First-principles data

tetragonal CaAg₃Ga (I4mm)
functional: r2SCAN
lowest optical phonon frequency at Γ (imaginary shown as negative): 78.77 1/cm